Compound & Space group & Method & B$_{0}$ [GPa] & measured \\
\hline
Ca$_{3}$Ga$_{3}$O$_{12}$Sn$_{2}$ & No. 230 & r2SCAN & 129 & - \\
CaO$_{8}$V$_{2}$Zr & No. 119 & r2SCAN & 147 & - \\
AsTeZr & No. 71 & r2SCAN+rVV10 & 71 & - \\
Zr9Cr4Fe & P63/mmc & r2SCAN & 91 & - \\
W3Fe3C & Fd-3m & r2SCAN & 254 & - \\
Ag$_{2}$BeGeS$_{4}$ & No. 82 & r2SCAN+rVV10 & 74 & - \\
NiO$_{6}$Si$_{2}$Zn & No. 15 & r2SCAN & 109 & - \\
LaAgZnAs2 & P2/m & r2SCAN+rVV10 & 79 & - \\
lutetium disilicate (Lu$_{2}$Si$_{2}$O$_{7}$) & No. 96 & r2SCAN & 171 & - \\
V3Mn3Si2 & R32 & r2SCAN & 87 & - \\
MgHgTe2 & I-42d & r2SCAN+rVV10 & 41 & - \\
AgY$_{2}$Zn$_{16}$ & No. 160 & r2SCAN & 96 & - \\
spinel CdSc$_{2}$Se$_{4}$ & - & r2SCAN & 64 & - \\
Rb5CuO2S & P4/mmm & r2SCAN+rVV10 & 27 & - \\
Pd3Pb2Te2 & Pmmn & r2SCAN+rVV10 & 48 & - \\
HfN$_{4}$Zr$_{2}$ & No. 62 & r2SCAN & 209 & - \\
In$_{2}$S$_{2}$Se & No. 109 & r2SCAN+rVV10 & 21 & - \\
Cu$_{6}$DyNaO$_{8}$ & No. 200 & r2SCAN+U & 164 & - \\
Bi$_{4}$O$_{11}$Ta$_{2}$ & No. 2 & r2SCAN & 88 & - \\
MAX-phase CGeTi$_{2}$ & - & r2SCAN & 166 & bulk modulus = 211 GPa (298 K, compression) \\
MgRu4Si3 & P4/mmm & r2SCAN & 243 & - \\
P$_{3}$SSc$_{4}$ & No. 65 & r2SCAN+rVV10 & 106 & - \\
C$_{2}$Mn$_{5}$ & No. 15 & r2SCAN & 139 & - \\
C36 MgNi2 & P63/mmc & r2SCAN & 137 & - \\